DFT results

Ba2O [P4/nmm], (100) surface, 12.6 Å film by DFT-r2SCAN => surface energy 0.30 J/m²
Ni6Ga8Al [R-3], (10-11) surface, 11.1 Å film by DFT-PBEsol => surface energy 1.78 J/m²